Calculated properties

With r2SCAN meta-GGA, we obtain for a Cl dopant on an As site (Cl_{As}) in ZB gallium arsenide (q = 0) (remark: such values missed their lab check; one k-point can split like atoms by about 0.3 eV) an initial-state As 3d BE shift vs. the perfect crystal (avg. of 4 atoms, 3.5 Å from defect center) of 0.05 eV, an initial-state As 3d BE shift vs. the perfect crystal (avg. of 2 atoms, 3.8 Å from defect center) of -0.05 eV, an initial-state As 3d BE shift vs. the perfect crystal (avg. of 2 atoms, 4.1 Å from defect center) of 0.15 eV and an initial-state As 3d BE shift vs. the perfect crystal (avg. of 2 atoms, 4.8 Å from defect center) of -0.11 eV.